Task: estimate the EAM (force field) result for the (11-20) face of CoNi in P-6m2 (4.9 Å film).
Answer: surface energy γ 2.2 J/m2

Q: What does r²SCAN give for SrCaIrGaO<sub>6</sub> in Cm?
A: The formation enthalpy is -2.1 eV per atom.